[HSE06, of the electrons alone, at long wavelengths] orthorhombic Ti2HgO5 (space group Cmcm): birefringence magnitude = 0.076, index of refraction = 1.952